Computed values

compound, symmetry, system, method, distance from N to its farthest first-shell neighbor [Å], mean ε_trans [%]
B2 N1 P1, Cm, uniaxial [010] strain of +1.5%, r2SCAN+D3(BJ), 1.548, -0.203